Crystal; Space group; Case; Method; Remark; Result
Fe2Co5Cu3; P3m1, trigonal; -; SevenNet-0 (machine-learned potential); -; lowest optical phonon frequency at Γ (imaginary shown as negative) 27.34 cm-1
AlCu; Fd-3m, cubic; -; GGA-PBEsol; doubtful; average DOS within approximately ±0.4 eV of the Fermi level 0.344 states/eV per atom
GeSe; -; 2D slab, +3% biaxial strain in its plane; GGA-PBEsol; doubtful; calculated minimum direct energy gap 1.134 eV
Y2Al3BN6; Cm, monoclinic; -; r²SCAN; -; average Y-site bond length (4 nearest neighbors) 2.246 Å